Calculated properties

crystal & symmetry & functional & median photon energy hν for optical transitions [eV] \\
\hline
In2Ga2Te3S3 & Cm & HSE06+D3(BJ) & 5.011 \\